Simulation summary

Task: estimate the HSE06 result for vacancy-ordered double perovskite rubidium hexachlorotellurate(IV).
Answer: calculated minimum vertical gap between the valence and conduction bands 3.45 eV

Q: What does HSE06 give for LaCu2BS4 [No. 121]?
A: The calculated minimum vertical gap between the valence and conduction bands is 1.35 eV.

Q: What does HSE06 give for Li8Sb2O8(O2) [No. 2]?
A: The calculated minimum vertical gap between the valence and conduction bands is 5.07 eV.

Task: estimate the HSE06 result for CsLuO2 [No. 164].
Answer: calculated minimum vertical gap between the valence and conduction bands 4.41 eV, D_calc 7.89 g/cm³ and decomposition energy (negative if stable) 72 meV/atom
In the lab, CsLuO2 (phase not stated) shows a density of 7.8 g/cm³.

Task: estimate the HSE06+D3 result for CsLa2Br4Cl [No. 140].
Answer: calculated minimum vertical gap between the valence and conduction bands 0.82 eV and D_calc 5.16 g/cm³

Q: What does HSE06 give for CuPt-ordered In0.5Ga0.5P [No. 160]?
A: The calculated minimum vertical gap between the valence and conduction bands is 1.49 eV, the D_calc is 4.45 g/cm³ and the decomposition energy (negative if stable) is 40 meV/atom.
Experimentally, it has a band gap of 1.85 eV (CuPt-ordered, 298 K, ordered alloy, smallest gap observed).

Task: estimate the HSE06 result for LuGaWO6 [No. 149].
Answer: calculated minimum vertical gap between the valence and conduction bands 4.39 eV

Task: estimate the HSE06 result for Rb3TiS3Br [No. 173].
Answer: calculated minimum vertical gap between the valence and conduction bands 1.76 eV

Task: estimate the r²SCAN result for LiAlGe [No. 216].
Answer: calculated minimum vertical gap between the valence and conduction bands 1.89 eV

Task: estimate the r²SCANh result for NaCuC2 [P4/mmm].
Answer: calculated minimum vertical gap between the valence and conduction bands 1.87 eV, D_calc 2.68 g/cm³ and decomposition energy (negative if stable) 275 meV/atom

Task: estimate the HSE06 result for NaLa3Se5 [P63/mcm].
Answer: calculated minimum vertical gap between the valence and conduction bands 1.34 eV

Task: estimate the HSE06 result for NaMgSCl7 [No. 146].
Answer: calculated minimum vertical gap between the valence and conduction bands 4.04 eV